First-principles data

formula & space group & theory & result \\
\hline
Sr₂AuAl & R3m & r²SCAN+rVV10 & elastic constant C11 56.8 GPa; elastic constant C12 20.7 GPa; elastic constant C13 14.9 GPa; elastic constant C33 22.9 GPa; elastic constant C44 6.6 GPa; elastic constant C14 3.1 GPa \\
Sc₂Fe₃Ru & P6₃/mmc & r²SCAN & net magnetization 1.04 μ_B/atom \\